{"formula": "Sc3RuC4", "sg": "Immm", "case": "structure optimized with r2SCAN, axes chosen so that c > b > a", "xc": "hybrid DFT (HSE06)", "remark": "the lattice has imaginary phonons at 295 K in one or more functionals", "specific Sharvin conductance, (001) plane [×10¹⁵ S/m²]": 0.111, "specific Sharvin conductance, (100) plane [×10¹⁵ S/m²]": 0.379, "specific Sharvin conductance, (010) plane [×10¹⁵ S/m²]": 0.373, "specific Sharvin conductance, (110) plane [×10¹⁵ S/m²]": 0.342, "specific Sharvin conductance, (101) plane [×10¹⁵ S/m²]": 0.368, "specific Sharvin conductance, (011) plane [×10¹⁵ S/m²]": 0.354}
{"formula": "SiGe (F-43m) with B on 6.25% of the Ge sites (1.5×10²¹ cm⁻³)", "case": "ordered alloy, periodic array of neutral dopants, at the undoped r2SCAN lattice, no spin-orbit coupling", "xc": "DFT (r2SCAN)", "remark": "the same calculation in HSE06 missed its lab check", "hole optical mass from rigid-band filling of the pure host to the same carrier concentration [m0]": 0.347, "unscreened ħω_p (undoped host, rigid bands, same hole concentration) [eV]": 2.41}
{"formula": "the reaction cyclo[CH(SiH2)CHCHCHCH]* → (Cp)* + SiH2* on Si-terminated CoSi2(111)", "xc": "harmonic transition-state theory on optB88-vdW//rev-vdW-DF2", "remark": "the same calculation in rev-vdW-DF2 missed its lab check on barriers", "log10 k_fwd (s⁻¹) at 200 °C": 9.7, "log10 k_fwd (s⁻¹) at 300 °C": 10.2, "log10 k_fwd (s⁻¹) at 400 °C": 10.6, "300 °C reverse rate constant per site at unit coverages, log10(k/s⁻¹)": 8.2}
{"formula": "amorphous InGaZnO4 of low density (5.24 g/cm³)", "case": "O atom (neighbours Ga at 1.86 Å (which has 4 O), Ga at 1.86 Å (4 O), In at 2.17 Å (5 O)), defect-free, quenched sample 3, 1 eV broadening, energy scale calibrated to ZnO's measured peak", "xc": "r2SCAN with half a core hole", "remark": "such values missed their lab check; a learned potential made the glass", "photon energy at which the O K-edge absorption cross section first reaches 0.25 Mb [eV]": 532.06, "O K-edge XAS centroid (528–548 eV) [eV]": 538.96, "energy position of peak 1 of 3 in the O K-edge X-ray absorption near-edge structure [eV]": 534.6, "O K-edge photoabsorption peak location (no. 2 of 3) [eV]": 537.9, "O K-edge absorption peak energy (3rd of 3 peaks) [eV]": 541.7}
{"formula": "homogeneous gas reaction in which IrCl(CO)3 and AlH(CH3)2 swap ligands to yield IrH(CO)3 and Al(CH3)2Cl", "xc": "collision theory for hard spheres 5 Å across", "remark": "not checked against measurements; no saddle was found, and the real rate may be far lower", "log10 k∞ at 100 °C (upper limit, k∞ in cm³ molecule⁻¹ s⁻¹)": -9.5, "log10 k∞ at 200 °C (upper limit, k∞ in cm³ molecule⁻¹ s⁻¹)": -9.4, "log10 k∞ at 300 °C (upper limit, k∞ in cm³ molecule⁻¹ s⁻¹)": -9.4, "log10 k∞ at 400 °C (upper limit, k∞ in cm³ molecule⁻¹ s⁻¹)": -9.4}
{"formula": "amorphous In-Ga oxide (In:Ga = 3:1)", "case": "In atom (bonded to 5 O; to 6 O without the defect; 2.63 Å from the defect) at interstitial H (charge +1; as a hydroxyl; nearest metals In at 2.6 Å, In at 2.7 Å, In at 2.8 Å, In at 2.9 Å and In at 3.0 Å)", "xc": "LAK on r2SCAN geometries", "remark": "such values missed their lab check, which had only other elements; a learned potential made the glass; includes a lasting rearrangement of the glass", "¹¹⁵In quadrupole coupling C_Q (eQV_zz/h) [MHz]": 220}
{"formula": "wurtzite GaN", "sg": "P63mc", "case": "As on N's site, charge +1, 1 unpaired electron", "xc": "PBEsol (partly with r2SCAN force constants) + T-matrix", "remark": "not checked against measurements; the defect's scattering is probably a little low; a weak resonance can come from the cell's size; leaves out scattering by the defect's spin or reorientation; rough, as its electronic state depends on the k-points; sensitive to a small gap between the defect's levels", "frequency of resonant phonon scattering [THz]": 3.0}
{"formula": "gas-phase oxidative addition Pt(acac)2 + HCl → PtH(acac)2Cl", "case": "acac: acetylacetonate", "xc": "ωB97M-V//ωB97X-D3(BJ)", "remark": "this method missed its lab check on transition metals' reaction enthalpies; a species has a lower, rearranged form", "reaction enthalpy ΔHr (298 K) [kJ/mol]": 23.2, "Gibbs free energy of reaction at 100 °C and 1 bar [kJ/mol]": 73.6, "Gibbs free energy of reaction at 200 °C and 1 bar [kJ/mol]": 87.6, "Gibbs free energy of reaction at 300 °C and 1 bar [kJ/mol]": 101.6, "Gibbs free energy of reaction at 400 °C and 1 bar [kJ/mol]": 115.6}
{"formula": "trifluoroacetylacetone (enol) adsorbed on bare TiN(100)", "case": "coverage 0.86 per nm², intact", "xc": "r2SCAN+rVV10", "remark": "at best metastable, as a reacted form is lower in r2SCAN+rVV10", "shortest bond from adsorbate C to surface Ti [Å]": 2.30, "shortest bond from adsorbate O to surface Ti [Å]": 1.99, "maximum change in C–O bond length upon adsorption [Å]": 0.168, "largest C-C bond length change, adsorbed minus free molecule [Å]": 0.121, "maximum change in O–H bond length upon adsorption [Å]": -0.046}
{"formula": "Ga2O3 (amorphous)", "case": "Ga atom (neighbours O at 1.89, 1.94, 1.95 and 2.05 Å; H at 1.62 Å; nearest metal Ga at 2.73 Å; 1.62 Å from the defect) at interstitial H (charge -1; as H on metal; nearest metals Ga at 1.6 Å, Ga at 2.0 Å, Ga at 2.7 Å, Ga at 2.8 Å and Ga at 3.2 Å)", "xc": "DFT (r2SCAN)", "remark": "such values missed their lab check; a learned potential made the glass; usually not the lowest form at this charge", "⁷¹Ga NMR quadrupolar coupling parameter C_Q [MHz]": -23.7, "η (EFG)": 0.15}
{"formula": "diamond (carbon)", "case": "Ru interstitial defect", "xc": "DD-RSH-CAM", "Ru–C nearest-neighbour bond length for charge +2 [Å]": 1.77, "Ru–C nearest-neighbour bond length for charge +1 [Å]": 1.75, "Ru–C nearest-neighbour bond length for charge 0 [Å]": 1.79, "Ru–C nearest-neighbour bond length for charge -1 [Å]": 1.78}
{"formula": "NH3 adsorbed on GaAs(100)-(2×2), ending in As-S pairs", "case": "coverage 0.78 per nm², intact", "xc": "r2SCAN+rVV10", "E_def,surf [eV]": 0.24, "deformation energy of the adsorbate [eV]": 0.00, "interaction term of the adsorption energy, with adsorbate and surface in their deformed geometries [eV]": -0.77, "nonlocal dispersion contribution to the adsorption energy [eV]": -0.14, "adsorption ΔZPE [eV]": 0.09, "harmonic wavenumber of the highest-frequency adsorbate mode [cm⁻¹]": 3570}